Formula & Symmetry & System & Method & Minimum Ba–P interatomic distance in charge state +1 [Å] & Ba dopant offset from the lattice site at q = +1 [Å] & Minimum Ba–P interatomic distance in charge state 0 [Å] & Ba dopant offset from the lattice site at q = 0 [Å] & Minimum Ba–P interatomic distance in charge state -1 [Å] & Ba dopant offset from the lattice site at q = -1 [Å] \\
\hline
AlGa3P4 & P-43m & barium-for-aluminum substitution, atomically ordered alloy & HSE06 & 2.82 & 0.87 & 2.82 & 0.80 & 2.87 & 0.61 \\